Computed values

## H-terminated Si(100)-(2×1) (one H per dimer atom), etch step H2O2(g) → H2O (near the surface, with no covalent bond to it) + O (on the site's neighbour Si and a further Si), with the surface's Si-Si parted (the first reaction of H2O2 near the Si-Si back bond of (*Si)2(*SiH)SiH; biaxially strained by -2%), 1.14 nm² cell
RPBE//r²SCAN+rVV10 results
remark: not checked against measurements; a structure isn't fully relaxed
energy of reaction (infinitely separated reactants to product): -1.97 eV

## theta-Al2O3, Hf dopant on an Al site paired with an interstitial H atom, charge 0, Cs symmetry, atom: the defect's H, with 2 Al, 1 Hf and 4 O as neighbours
r2SCAN results
on-site force constant along the stiffest axis (all other atoms fixed): 10.4 eV/Å²
self-force constant along the middle principal axis with the rest of the lattice frozen: 7.74 eV/Å²
on-site IFC (softest axis, other atoms fixed): 6.60 eV/Å²
harmonic ZPE(H) − ZPE(D): 80 meV